DFT results

| Crystal | Space group | Functional | Result |
|---|---|---|---|
| Nb2Pd8Ga | Immm | r2SCAN | ħω_p (intraband, unscreened) 3.02 eV; minimum unscreened plasma energy over polarizations 1.70 eV; solar absorptance of an opaque sample 42 %; light transmittance τ_v of a 10 nm layer 13 %; spectral extent of optical hyperbolicity 0.00 eV; ⟨ε_2^inter⟩ (800–2500 nm) 31 |
| Sc2IrGa | P4/mmm | r2SCAN | ħω_p (intraband, unscreened) 4.26 eV; minimum unscreened plasma energy over polarizations 4.19 eV; energy of the lowest plasmon mode 14.27 eV; negative of the ratio of the real to the imaginary part of the permittivity at 633 nm 0.09; solar absorptance of an opaque sample 44 %; light transmittance τ_v of a 10 nm layer 24 % |